First-principles data

Co/Si-terminated CoSi2(110) with adsorbed CH3CH(CH3)NCHCNCH(CH3)CH3 by rev-vdW-DF2 → nearest surface Si distance from adsorbate N 1.86 Å, nearest surface Si distance from adsorbate C 1.84 Å, nearest surface Co distance from adsorbate C 2.13 Å, nearest surface Co distance from adsorbate N 2.00 Å, max. C-C bond length (adsorbate) 1.53 Å, r_max(C–N), adsorbate-internal bonds 1.50 Å